ordered Si₁.₅Ge₀.₅C (space group No. 36), -0.5% [100] uniaxial strain / GLLB-SC / hole conductivity effective mass (directional harmonic mean) 0.553 m0
ordered Mg₀.₅Cd₀.₂₅Zn₀.₂₅Se (space group No. 121) / LDA / V/N 25.3 Å3/atom
PbHfO3 (space group Amm2) / r2SCAN / density ρ 10.15 g/cc / mean nearest-neighbour distance 2.101 Å / a 4.109 Å / lattice parameter b 5.827 Å / lattice parameter c 5.923 Å / mean Hf-site bond distance (CN = 6) 2.080 Å
SrCaCu4O6 (space group P21/m) / PBEsol / bulk modulus B_0 61 GPa
W2IrPtNi2 (space group P4mm) / PET-OMat-S (machine-learned potential) / elastic stiffness c44 139.8 GPa / Poisson's ratio (Hill) 0.317 / polycrystalline P-wave velocity 4.793 km/s / transverse sound velocity v_t of the polycrystalline aggregate 2.482 km/s / elastic-constant Debye temperature T_D 343.3 K
NaAu₃ZrTe₄ (space group No. 44) / PBEsol / density ρ 7.508 g/cc / mean nearest-neighbour distance 2.757 Å / a 8.900 Å / lattice parameter b 8.934 Å / lattice parameter c 13.52 Å
CdBeZn₂S₄ (space group No. 121) / PBEsol / V/N 19.0 Å3/atom
In₃ScO₆ (space group No. 148) / HSE06 / calculated E_g 3.42 eV
SrCu₂SnSb₂ (space group No. 164) / PET-MAD-S 1.6 (machine-learned potential) / bulk modulus B_0 53 GPa
double perovskite Ba₂ZnMoO₆ / MACE-MPA-0 (machine-learned potential) / V/N 13.9 Å3/atom
Pb₂BiTaO₆ (space group No. 12), (100) plane strained biaxially by -2% / PBEsol / electron effective mass 0.46 m0
Ti₄Cu₃ (space group No. 139) / r2SCAN / DOS near E_F (about ±0.2 eV) 0.589 states/eV per atom
Nb₁₀Ga₇ (space group No. 162) / PET-MAD-S 1.6 (machine-learned potential) / elastic stiffness c44 64.42 GPa / Poisson's ratio (Hill) 0.274 / polycrystalline P-wave velocity 5.534 km/s / transverse sound velocity v_t of the polycrystalline aggregate 3.088 km/s / elastic-constant Debye temperature T_D 398.9 K
ScPtAuCu (space group Pmmm) / HSE06 / DOS near E_F (about ±0.2 eV) 0.377 states/eV per atom / mean carrier speed at the Fermi energy 6.434 10⁵ m/s
ordered Cd₀.₅Hg₀.₅S₀.₅Se₀.₅ (space group No. 156), (0001) plane strained biaxially by -2.4% / HSE06 / calculated E_g 0.69 eV
C₈H₇AsO₂ (space group No. 4) / r2SCAN+D3(BJ) / electron effective mass 2.75 m0